Calculated properties

WH₄Cl₂···AlH₂Cl product complex formed by gas-phase ligand exchange between WH₃Cl₃ and AlH₃, S = 0 / PBE0-D3(BJ)//ωB97X-D3(BJ) (remark: not checked against measurements) / relative enthalpy at 298 K (vs. separated reactants) -230.0 kJ/mol
molybdenum on Al sites in the RuAl(110) / Ta-terminated WC-type TaN(0001) coincidence interface, one solute atom per 1.51 nm², with TaN strained 1.6% and -0.5% to fit a 6:10 surface-cell match at 24.7° rotation / GGA-PBEsol (remark: the same calculation in r2SCAN missed its lab check; an idealized interface, with no sites tried inside the TaN; the conductor would break within itself first) / solute-induced change in the work of separation per solute atom in the Rice-Wang model, solute on the RuAl side after fracture (negative = embrittling) -0.20 eV
ordered Hf₀.₅Zr₀.₅O₂ [Pc], W_Hf-Oᵢ associate, polar orthorhombic phase, Hf and Zr in alternate (001) planes, charge -2, spin 1, about C1 symmetry, nucleus: Hf with 7 O at 2.05 to 2.24 Å, 3.5 Å from the atom with the most spin / HSE / Voronoi spin population of the atom 0.005 electrons / integrated s spin density inside the atomic PAW sphere 0.001 electrons / d-orbital spin population in the atom's PAW sphere 0.003 electrons
reaction Ni(iPr-dad)2* → Ni(CH3CH(CH3)NCHCHNC(CH3)CH3)(iPr-dad)* + H* on Al-terminated Ni2Al3(10-11), iPr-dad: 1,4-diisopropyl-1,4-diazabutadiene / rev-vdW-DF2 (remark: a reactant or product has no intact minimum) / transition-state C–H bond length for the bond being broken 1.78 angstrom / TS imaginary mode frequency with a frozen slab (absolute value) 344 cm-1 / q_Bader(ads) at the TS -1.84 e / ZPE correction to the forward barrier -0.13 eV
gallium(III) arsenide, point defect Pᵢ, [defect] = 1×10²⁰ cm⁻³, q = -1, ignoring scattering from mobile carriers / PBEsol (partly with r2SCAN force constants) + T-matrix and Boltzmann transport (remark: the same calculation in r2SCAN missed its lab check on dopants that give free carriers; the defect's scattering is probably a little low; from a small supercell, whose images affect the defect strongly) / mean phonon-defect scattering rate at 0.5 THz (force-constant perturbation only) 0.23 ns⁻¹ / mean phonon-defect scattering rate at 1 THz (force-constant perturbation only) 7.8 ns⁻¹ / mean phonon-defect scattering rate at 1.5 THz (force-constant perturbation only) 87 ns⁻¹ / mean phonon-defect scattering rate at 2 THz (force-constant perturbation only) 82 ns⁻¹ / mean phonon-defect scattering rate at 3 THz (force-constant perturbation only) 67 ns⁻¹ / mean phonon-defect scattering rate at 4 THz (force-constant perturbation only) 29 ns⁻¹
bare Ta(110), reaction SiCl4 → SiCl3* + Cl* (dissociative adsorption), 1.23 nm² cell / r2SCAN+rVV10 (remark: not checked against measurements) / adsorption energy prior to reaction, negative for binding -0.51 eV
atomic W adsorbed on Si-terminated tetragonal WSi2(112) precovered with 4.8 CH per nm², 1.24 nm² cell / RPBE//rev-vdW-DF2 (remark: the same calculation in rev-vdW-DF2 missed its lab check on clean surfaces; the layer rearranges into a higher form than its reference, and a lower one may exist) / formation energy with respect to W(s) 0.99 eV / ΔE_ads relative to the clean surface (positive = weaker adsorption) -0.32 eV
wurtzite CdS (P63mc) with Ga on 1.39% of the Cd sites (2.8×10²⁰ cm⁻³), periodic array of neutral dopants, at the undoped r2SCAN+rVV10 lattice, no spin-orbit coupling / TASK on r2SCAN geometries (remark: not checked against measurements) / doped-to-undoped band velocity ratio at the Fermi surface, corrected for supercell band folding 0.97 / Fermi-surface spectral weight of the unfolded band 89 % / Ga contribution to the band at the Fermi level 5.9 % / projected weight of the undoped band on the atom to be replaced, at the Fermi surface 0.7 %